Computed values

Task: estimate the DFT (r2SCAN) result for NaGdCoWO6 (#4).
Answer: net spin moment 0.00 μB/atom

Q: What does DFT (r2SCAN) give for KNaBi2Ti4O12 (#38)?
A: The net spin moment is 0.00 μB/atom.

Q: What does r2SCAN+rVV10 give for Ba2TiS4 (#62)?
A: The net spin moment is 0.00 μB/atom.

Task: estimate the hybrid DFT (HSE06) result for Ca8ZrTi7O24 (#87).
Answer: net spin moment 0.00 μB/atom